Calculations on the 60 In atoms in indium zinc oxide (amorphous, 5 In per 1 Zn) (undefected host, quenched structure no. 3) with r2SCAN (remark: not checked against measurements; a learned potential made the glass) yield a width (standard deviation) of the distribution of initial-state 1s shifts over indium atoms of 0.31 eV, a min. In 1s ΔE_B (initial state, vs. mean) of -0.71 eV and a maximum initial-state In 1s binding-energy shift relative to the mean over these atoms of 0.60 eV.